Calculated properties

MACE-MPA-0+D3(BJ) (machine-learned potential) gives InY3N4 (space group C2/c) an energy relative to the C2/m order with 42% unlike pairs of -2.994 meV/atom.